DFT results

Within DD-PBE0, F_O in a-Ga<sub>2</sub>O<sub>3</sub> (at an O site originally bonded to Ga at 1.82 Å, Ga at 1.84 Å, Ga at 1.89 Å) (remark: a learned potential made the glass; not checked against measurements; one site in one model) is found to have a Fermi level, counted upwards from the conduction band minimum, at which the ion takes two electrons and parts into a neutral O vacancy and a distant ion (charge +1) of -0.64 eV. Within HSE06 (relaxed in HSE06), a single Cl-for-O substitution in an amorphous oxide with cation composition In:Ga:Zn = 1:3:2 (at an O site originally bonded to Ga at 1.82 Å, Zn at 1.99 Å, Zn at 2.00 Å, Zn at 2.02 Å) (remark: a learned potential made the glass; not checked against measurements; one site in one model) is found to have a Fermi level, counted upwards from the conduction band minimum, at which the ion takes two electrons and parts into a neutral O vacancy and a distant ion (charge +1) of -0.10 eV. Within r2SCAN, F on O's site in amorphous InGaZnO4 (cooled at 3 K/ps) (at an O site originally bonded to Ga at 1.84 Å, In at 2.06 Å, In at 2.12 Å) (remark: a learned potential made the glass; not checked against measurements; one site in one model) is found to have a Fermi level, counted upwards from the conduction band minimum, at which the ion takes two electrons and parts into a neutral O vacancy and a distant ion (charge +1) of 0.86 eV. Within HSE06 (relaxed in HSE06), a single F-for-O substitution in an amorphous oxide with cation composition In:Ga:Zn = 1:1:2 (at an O site originally bonded to Ga at 1.90 Å, Zn at 2.08 Å, In at 2.09 Å, Zn at 2.25 Å) (remark: a learned potential made the glass; not checked against measurements; one site in one model; includes a lasting rearrangement of the glass) is found to have a Fermi level, counted upwards from the conduction band minimum, at which the ion takes two electrons and parts into a neutral O vacancy and a distant ion (charge +1) of -0.17 eV. the F-for-O substitution in amorphous Ga-Zn oxide with 1 Ga to every 2 Zn (at an O site originally bonded to Ga at 1.77 Å, Zn at 1.90 Å, Zn at 1.96 Å) was studied in DD-PBE0 (remark: a learned potential made the glass; not checked against measurements; one site in one model), where its Fermi level, counted upwards from the conduction band minimum, at which the ion takes two electrons and parts into a neutral O vacancy and a distant ion (charge +1) equals -0.55 eV. F on O's site in amorphous Ga-Zn oxide (Ga:Zn = 5:1) (at an O site originally bonded to Ga at 1.79 Å, Ga at 1.88 Å, Ga at 1.91 Å) was studied in HSE06 (remark: a learned potential made the glass; not checked against measurements; one site in one model; it settled at another place or with other bonds), where its Fermi level, counted upwards from the conduction band minimum, at which the ion takes two electrons and parts into a neutral O vacancy and a distant ion (charge +1) equals -0.52 eV. Within HSE06, a single F-for-O substitution in an amorphous oxide with cation composition In:Ga:Zn = 3:1:1 (at an O site originally bonded to In at 2.03 Å, In at 2.06 Å, In at 2.09 Å) (remark: a learned potential made the glass; not checked against measurements; one site in one model) is found to have a Fermi level, counted upwards from the conduction band minimum, at which the ion takes two electrons and parts into a neutral O vacancy and a distant ion (charge +1) of 0.72 eV. a single Cl-for-O substitution in an amorphous oxide with cation composition In:Ga:Zn = 4:2:3 (at an O site originally bonded to Ga at 1.89 Å, Ga at 1.92 Å, In at 2.29 Å, In at 2.30 Å) was studied in HSE06 (remark: a learned potential made the glass; not checked against measurements; one site in one model; may include the glass's own relaxation), where its Fermi level, counted upwards from the conduction band minimum, at which the ion takes two electrons and parts into a neutral O vacancy and a distant ion (charge +1) equals 0.51 eV. Within HSE06, the F-for-O substitution in amorphous In-Zn oxide with 1 In to every 2 Zn (at an O site originally bonded to Zn at 1.92 Å, Zn at 1.99 Å, Zn at 2.08 Å, In at 2.10 Å) (remark: a learned potential made the glass; not checked against measurements; one site in one model) is found to have a Fermi level, counted upwards from the conduction band minimum, at which the ion takes two electrons and parts into a neutral O vacancy and a distant ion (charge +1) of 0.58 eV. the F-for-O substitution in amorphous In-Ga oxide with 1 In to every 2 Ga (at an O site originally bonded to Ga at 1.94 Å, Ga at 1.97 Å, In at 2.19 Å) was studied in DD-PBE0 (remark: a learned potential made the glass; not checked against measurements; one site in one model), where its Fermi level, counted upwards from the conduction band minimum, at which the ion takes two electrons and parts into a neutral O vacancy and a distant ion (charge +1) equals 0.46 eV.